Simulation summary

CsIn3Pb (space group Cmcm) was studied in r2SCAN+rVV10, where its total magnetic moment per atom equals 0.00 μB/atom.
Within Boltzmann equation in r2SCAN, langasite-type Al3NbO14Si2Sr3 is found to have an off-diagonal share of the lattice thermal conductivity at 300 K from r2SCAN Boltzmann transport of 19.97 %, a ratio of κL in the most conductive direction to that in the least conductive at 300 K (Boltzmann transport, r²SCAN) of 1.58, a r2SCAN phonon thermal conductivity κph in the direction of poorest heat conduction at 300 K of 2.33 W m-1 K-1, a mean ratio of phonon line width to phonon frequency at 300 K (DFT-BTE, r2SCAN) of 2.16 % and a lattice thermal conductivity (κxx + κyy + κzz)/3 at 300 K (r2SCAN, BTE) of 2.79 W m-1 K-1.
Within r2SCAN with spin-orbit coupling, Mg7Au2Sn intermetallic (space group R-3m) is found to have an E_inv (r2SCAN, negative for inverted bands) of -0.16 eV.
Ge2Sb2Se5 (space group P-3m1) was studied in r2SCAN+rVV10, where its mean atomic volume equals 24.9 A^3/atom.